Simulation summary

According to r2SCAN shifted to the HSE06 gap, RbRa₂AtO₆ [R-3, no. 148] has a refractive index at 589 nm (across c) of 1.94 and a refractive index at 589 nm (along c) of 1.93. At the r2SCAN shifted to the HSE06 gap level, Na2Tl2MnO6 [C2/m] shows a refractive index at 589 nm (nearly perpendicular to the ab plane) of 2.08, a refractive index at 589 nm (at 3° from a) of 2.47 and a refractive index at 589 nm (along b) of 2.51. According to r2SCAN+rVV10 shifted to the HSE06 gap, C13H18BrClO3 [P21] has a refractive index at 589 nm (at 35° from c) of 1.63, a refractive index at 589 nm (at 35° from a) of 1.70 and a refractive index at 589 nm (along b) of 1.73. At the r2SCAN+rVV10 shifted to the HSE06 gap level, Rb2ThI5Br [I4mm] shows a refractive index at 589 nm (across c) of 2.04 and a refractive index at 589 nm (along c) of 2.01. According to r2SCAN shifted to the HSE06 gap, Ag₉AlS₆ [P1, no. 1] has a refractive index at 589 nm (at 7° from b) of 2.98, a refractive index at 589 nm (at 34° from a) of 3.01 and a refractive index at 589 nm (at 26° from c) of 3.10. At the r2SCAN+rVV10 shifted to the HSE06 gap level, AcI₃ (actinium triiodide) [P6₃/m, no. 176] shows a refractive index at 589 nm (across c) of 2.24 and a refractive index at 589 nm (along c) of 2.29. According to r2SCAN+rVV10 shifted to the HSE06 gap, Ba₂YInSe₅ [Cmc2₁, no. 36] has a refractive index at 589 nm (along a) of 2.75, a refractive index at 589 nm (along b) of 2.67 and a refractive index at 589 nm (along c) of 2.73. According to r2SCAN shifted to the HSE06 gap, Mg2In3VS8 [R-3m] has a refractive index at 589 nm (across c) of 2.48 and a refractive index at 589 nm (along c) of 2.56. According to r2SCAN+U shifted to the HSE06 gap, CrP₃O₉ (chromium(III) metaphosphate) [P-6c2, no. 188] has a refractive index at 589 nm (across c) of 1.58 and a refractive index at 589 nm (along c) of 1.63. According to r2SCAN+U+rVV10 shifted to the HSE06 gap, K₂MnInCl₆ [P-1, no. 2] has a refractive index at 589 nm (at 33° from b) of 1.84, a refractive index at 589 nm (at 56° from a) of 1.86 and a refractive index at 589 nm (at 31° from c) of 1.92. According to r2SCAN+U shifted to the HSE06 gap, BiNiNbO₅ [P-1, no. 2] has a refractive index at 589 nm (at 35° from b) of 2.16, a refractive index at 589 nm (at 49° from c) of 2.17 and a refractive index at 589 nm (at 37° from a) of 2.22. According to r2SCAN+rVV10 shifted to the HSE06 gap, Cs₂SeCl₂F₄ [I4/mmm, no. 139] has a refractive index at 589 nm (across c) of 1.73 and a refractive index at 589 nm (along c) of 2.38.